Simulation summary

* SiCl2 adsorbed on Si-terminated TiSi(210) (axes b < c < a): optB88-vdW//rev-vdW-DF2 (remark: the same calculation in rev-vdW-DF2 missed its lab check) E_ads (negative if bound) -2.42 eV, formation energy w.r.t. HCl(g) + SiH₄(g) + H₂(g) -2.67 eV
* cubic TiN (titanium nitride) in Fm3̄m, isolated [100] nanowire with a diameter of 0.96 nm, made, 32-atom Ti₁₆N₁₆ repeat unit: PBEsol on rescaled r2SCAN geometries (remark: not checked against measurements) energy per atom relative to the bulk crystal at 0 K 0.468 eV per atom, surface excess energy based on nominal area at 0 K 1.91 J m⁻²
* monoclinic AuAl in P2₁/m, Al_Au center, β = 92° cell setting, Wyckoff site with 2 equivalent positions per conventional cell, site symmetry m, lowest among such forms found: PBEsol + dilute-defect thermodynamics with r2SCAN vibrations (remark: not checked against measurements) base-10 logarithm of the equilibrium number of defects per lattice site at 400 °C in the stoichiometric compound -7.2, log₁₀ of the thermal-equilibrium defect concentration per lattice site at 400 °C for an 0.2 at.% Al excess -3.0, log₁₀ of the thermal-equilibrium defect concentration per lattice site at 400 °C for an 0.2 at.% Au excess -11.4
* single Ru adatom on one layer of pseudomorphic Pt on W(110): r2SCAN+rVV10 (remark: the added element's arrangement is assumed) nearest Pt neighbor distance in the transition-state geometry of the most favorable hop 2.51 Å, height above the topmost atom of the clean surface at the saddle point of the lowest-barrier hop 2.06 Å, q_Bader at the saddle point of the easiest hop 0.29 e, abs(μ_spin) on the adatom (Hirshfeld, easiest-hop saddle) 2.77 μB
* bilayer PtS₂ in antiparallel alignment as it slides from the AbC AcB to the AbC BaC configuration, P_⊥ = 8 GPa, sites bottom → top, anions uppercase: DFT (LDA) (remark: not checked against measurements) shear domain wall energy (Frenkel-Kontorova model) 1.691 eV/nm, Frenkel-Kontorova tensile soliton energy 2.813 eV/nm, Frenkel–Kontorova soliton width for a tensile wall 2.70 nm
* tetragonal WSi₂ (tungsten disilicide) in I4/mmm, Wᵢ center: RPBE + dilute-defect thermodynamics (remark: not checked against measurements; a host atom left its site as it relaxed; may not be converged with the cell's size) low-temperature effective formation energy at exact stoichiometry 9.09 eV
* cubic Al (aluminum) in Fm3̄m, pure shear stress on the (110) plane in the [001] direction: DFT-r2SCAN (remark: past the first instability in r2SCAN) effective elastic constant of the slowest sound wave at shear strain γ = 21% 6.2 GPa, effective elastic constant of the slowest sound wave at shear strain γ = 24.5% 0.1 GPa, effective elastic constant of the slowest sound wave at shear strain γ = 28% -6.4 GPa
* α-cristobalite SiO₂(101) surface with 4.9 single silanol groups per nm², band of the C-H stretch of CH bonded to two C and Hf (5 modes per cell) at the reacting site before the step O-Hf(C5H5)(NMe2)2* → O-HfH(C5H5)(NMe2)* + MeN=CH2 (earlier: HfCp(NMe2)3 binds at O-H and loses NMe2 as HNMe2), simulation cell of 1.6 nm²: r2SCAN+rVV10 (remark: not checked against measurements) integrated IR absorption intensity per cell, polarised along the surface normal 5.0 km/mol
* gaseous TaH2, name: tantalum dihydride: ωB97M-V//ωB97X-D3(BJ) (remark: a ground state's spin is unsure) energy change of the cation on relaxation from the neutral geometry -0.16 eV
* WO3 in P21/c, Nb on W's site: DFT-r2SCAN (remark: this charge state isn't settled) μ_Nb in the PAW sphere at defect charge state q = +2 -0.02 μB
* gas-phase electron-impact dissociative ionization IrF(CO)₃ + e⁻ → CO⁺ + IrF(CO)₂ + 2e⁻: B2GP-PLYP-D3(BJ)//ωB97X-D3(BJ) (remark: not checked against measurements) E_th (thermochemical, 0 K) 15.45 eV
* SiMe3(NHSiMe3) adsorbed on bare C54-TiSi2(001), adsorbed as the whole molecule, 0.64 per square nanometre: r2SCAN+rVV10 (remark: the thin slab distorts; the surface is metastable, as it has a lower form; a bond of the surface opens) closest bonding distance of adsorbate C to surface Ti 2.55 Å, closest bonding distance of adsorbate H to surface Ti 2.20 Å, maximum adsorption-induced Si–C bond length change 0.025 Å, maximum adsorption-induced C–H bond length change 0.014 Å
* the gas-phase dissociative electron attachment e⁻ + BCl2(AsH3) → BCl2⁻ + AsH3: CCSD(T)//ωB97X-D3(BJ) (remark: not checked against measurements) E_th (thermochemical, 0 K) -1.07 eV
* gaseous [Al(iBu)3]2: PBE0-D3(BJ) permanent electric dipole moment 0.79 D, HOMO energy level -6.75 eV, computed HOMO–LUMO gap 6.45 eV, ZPVE 1919.2 kJ/mol, standard entropy S° at 298 K 922 J/(mol K), harmonic wavenumber of the most intense infrared absorption 3111 cm^-1
* PO* → O* + P* on the Si-terminated PtSi(011) surface (b < a < c setting): r2SCAN+rVV10//rev-vdW-DF2 (remark: the same calculation in rev-vdW-DF2 missed its lab check) E_TS − E_IS, with the adsorbed reactant as initial state 1.15 eV
* hydroxylated hexagonal La₂O₃(0001) with a surface OH concentration of 10.0 × 10¹⁴ cm⁻², reaction O-H* + ZrCp(NMe2)3 → O-Zr(C5H5)(NMe2)2* + HNMe2 (first ligand exchange), surface supercell of 1.20 nm²: rev-vdW-DF2//r2SCAN+rVV10 (remark: r2SCAN+rVV10 missed its lab check on barriers) activation energy from the adsorbed state 0.28 eV, apparent activation energy (TS relative to the separated reactants) -0.84 eV, reverse activation barrier measured from the adsorbed final state 0.73 eV, overall energy barrier including desorption (largest rise from any state to a later one) 0.44 eV
* gaseous MoOBr2⁻, doublet, anion of: dibromooxomolybdenum: ωB97M-V//ωB97X-D3(BJ) quartet–doublet electronic energy gap (E_Q − E_D) 0.27 eV
* Ru(0001) (clean surface), full inhibitor layer of CF3COOH (bound by CF3COOH → C2O2F3* + ½ H2), 6.3 molecules per nm² in a 1.57 nm² surface cell: optB88-vdW//r2SCAN+rVV10 (remark: r2SCAN+rVV10 missed its lab check on layers' densities and losses) average energy change of the reaction per molecule -1.48 eV, ΔE_rxn for re-adsorbing the most weakly bound molecule -0.50 eV
* bare CoSi2(111), ending in a Si-Co-Si trilayer, Co atom (in C2CoNO3; bonded to N and 2 C, and to Si and Co of the surface) of reacted Co(CO)3(NO) (split into C2CoNO3 (on Co and Si) and CO (on Co)), coverage 0.91 per nm²: RPBE ΔSCF on r2SCAN+rVV10 geometries (remark: its lab check passed, but had no case like this; other products may be lower; less sure for a transition metal in a compound) E_B(Co 2p3/2) − E_B(substrate Co 2p3/2) 1.34 eV
* low-density amorphous InGaZnO₄ (4.75 g/cm³), In atom (with a share of the trapped electrons; neighbours O at 2.12, 2.14 and 2.19 Å; nearest metal Zn at 2.57 Å; 3.12 Å from the defect) at interstitial H (charge -1; as a hydroxyl; nearest metals Zn at 2.6 Å, In at 2.7 Å, Ga at 2.7 Å, Zn at 2.8 Å and Ga at 2.9 Å): DFT-r2SCAN (remark: such values missed their lab check, which had only other elements; a learned potential made the glass; metals trap two of the electrons, and in HSE06 such forms are almost never as stable as charge +1; includes a lasting rearrangement of the glass) ¹¹⁵In quadrupolar coupling constant C_Q -403 MHz, asymmetry parameter of the nuclear quadrupole interaction 0.63
* Si₂N₂O (amorphous), reaction Si-O + NH3 → Si-NH2 + H-O of one molecule with one Si-O bond, attack on Si bonded to 3 O and 1 N, cleaving one 1.63 Å bond to O that bridges 2 Si at 120°, site chosen for low TS energy: r2SCAN on r2SCAN+rVV10 geometries (remark: barely checked against measurements; a learned potential made the glass; probably about 0.2 eV too low, to judge by coupled cluster on molecules; the attacked bond doesn't fully break) saddle-point energy (isolated molecule + pristine glass taken as zero) 0.57 eV, activation energy E_a from the lowest-energy pre-reaction state at the bond 1.28 eV
* lone rhenium adatom on suspended monolayer graphene with a single C vacancy whose 3 bordering atoms are all nitrogen substitutionals, relaxed adsorbed position, 71 atoms per periodic cell of the sheet: r2SCAN+rVV10 WF, atom side 3.44 eV
* Cl-for-Ni substitution at the (110) twin interface in MnP-type NiSi, 1 solute atom per 0.68 nm²: DFT-r2SCAN (remark: not checked against measurements; the fracture surfaces are metastable) solute-induced change in the work of separation per solute atom in the Rice-Wang model, lowest-energy site on either fracture surface (negative = embrittling) -5.63 eV, W_sep(segregated) − W_sep(clean), solute at the lowest-energy site on either fracture surface -1.33 J m⁻², fracture-surface segregation energy, lowest over the sites of both surfaces, relative to substitutional solute in bulk NiSi (negative = attractive) -6.82 eV
* the reaction MoO2Cl2(g) + 2/9 (CH3)3CNH2(g) → Mo(s) + 8/9 CO2(g) + 1/9 N2(g) + 2 HCl(g) + 2/9 H2O(g): r2SCAN+rVV10//rev-vdW-DF2 (remark: this method missed its lab check, putting depositions too far uphill) reaction energy (electronic) 1.96 eV, reaction free energy at 200 °C with each gas at 1 bar 0.56 eV, reaction free energy at 300 °C with each gas at 1 bar 0.31 eV, reaction free energy at 400 °C with each gas at 1 bar 0.05 eV